[r²SCAN+rVV10] MgNbI4 (space group R-3m), on the lattice of MgVI4 (remark: doubtful: a missing or small moment may come from starting with too little spin, or none): DOS near E_F (about ±0.2 eV) = 0.572 states/eV per atom